DFT results

HSE06 run on La3Te6Y [R-3c] finished: calculated least direct gap = 1.49 eV
PBEsol run on CsPbSb [Imm2] finished: magnetic moment = 0.00 μB per atom
r²SCAN+D4 run on Hg3SO4 [P-1] finished: formation energy = -0.93 eV per atom
r²SCAN run on LuNb3O6 [R-3] finished: formation energy = -2.85 eV per atom